First-principles data

Ge<sub>5</sub>Se<sub>3</sub>S<sub>3</sub> (Cm, No. 8)
functional: PBEsol
ρ: 5.119 g cm⁻³
average distance from each atom to its closest neighbor: 2.544 Å
lattice constant a: 6.480 Å
b: 11.25 Å
c lattice constant: 6.557 Å
lattice angle β of the conventional cell: 109.1 degrees